First-principles data

PBEsol predicts that ordered Hf0.25Zr0.75Se2 [#166] has a ρ_calc of 7.087 g/cm3, a mean nearest-neighbour distance of 2.666 Å, a unit-cell parameter a of 4.952 Å, a c-axis lattice parameter of 35.87 Å and an average of the 4 shortest interatomic distances from the Se site of 2.825 Å.

r2SCAN predicts that Al3As2Sb [#20] has a ρ_calc of 3.913 g/cm3, a mean nearest-neighbour distance of 2.500 Å, a unit-cell parameter a of 5.851 Å, a unit cell dimension b of 17.50 Å and a c-axis lattice parameter of 5.846 Å.

PBEsol predicts that NaCl-type cadmium sulfide (+1.5% biaxial strain in the (001) plane) has a ρ_calc of 5.962 g/cm3, a mean nearest-neighbour distance of 2.674 Å, a shortest center-to-vertex distance in the Cd coordination polyhedron of 2.674 Å, a d_max from Cd to its first coordination shell of 2.743 Å and a lattice strain Δd/d_0 of the (001) planes of -1.078 %. Measurements on unstrained CdS (hexagonal, P63mc) find a density of 4.82 g/cm³ (298 K).

PBEsol predicts that Ca2O6SiTi [#123] (P4/mmm order with 67% unlike pairs) has a ρ_calc of 4.102 g/cm3 and a mean nearest-neighbour distance of 1.963 Å.